{"compound": "SrCa5P3At3", "space_group": "Cm", "method": "r2SCAN+D3(BJ)", "remark": "doubtful: it includes the strain energy of another functional's geometry", "formation energy [eV/atom]": -1.7}
{"compound": "Pb3CdSn2Se6", "space_group": "Amm2, #38", "method": "rev-vdW-DF2", "remark": "doubtful: it includes the strain energy of another functional's geometry", "formation energy [eV/atom]": -0.5}
{"compound": "Nb2W3C2N3", "space_group": "P-6m2, #187", "method": "MACE-MPA-0 (machine-learned potential)", "formation energy [eV/atom]": -0.3}
{"compound": "cubic titanium trialuminide", "method": "r²SCAN", "formation energy [eV/atom]": -0.4, "experiment": "TiAl3 (DO22, I4/mmm): formation enthalpy = -146.4 kJ/mol (298 K)"}
{"compound": "Pb2LaS3", "space_group": "P-3m1", "method": "PET-OMat-S (machine-learned potential)", "formation energy [eV/atom]": -1.0}
{"compound": "K2CaZrS4", "space_group": "P2/m, #10", "method": "LDA", "formation energy [eV/atom]": -1.9}
{"compound": "In2B2AsSb3", "space_group": "P-4m2", "method": "r2SCAN+SOC", "formation energy [eV/atom]": 0.2}
{"compound": "BeZnTe2", "space_group": "I-42d", "method": "LDA", "formation energy [eV/atom]": -0.4}
{"compound": "CsCaH2F", "space_group": "P4/mmm", "method": "GGA-PBEsol", "formation energy [eV/atom]": -1.5}
{"compound": "TlInSe2", "space_group": "R3m", "method": "r²SCAN", "formation energy [eV/atom]": -0.6}
{"compound": "Mg2Sc2Cu4B", "space_group": "I4/mmm, #139", "method": "HSE", "formation energy [eV/atom]": 0.0}
{"compound": "Ca2CN2Cl2", "space_group": "C2/m, #12", "method": "PET-OMAD-S (machine-learned potential)", "formation energy [eV/atom]": -1.6}
{"compound": "MgZn2As2", "space_group": "P-3m1, #164", "method": "SevenNet-l3i5 (machine-learned potential)", "formation energy [eV/atom]": -0.3}
{"compound": "ZrNbCO", "space_group": "P4/mmm, #123", "method": "RPA@r2SCAN", "remark": "doubtful: it includes the strain energy of another functional's geometry", "formation energy [eV/atom]": -1.5}
{"compound": "LaAgAu2", "space_group": "I4/mmm, #139", "method": "r²SCAN", "formation energy [eV/atom]": -0.6}
{"compound": "LuNbSe4", "space_group": "P2/c, #13", "method": "PET-MAD-S 1.6 (machine-learned potential)", "formation energy [eV/atom]": -1.2}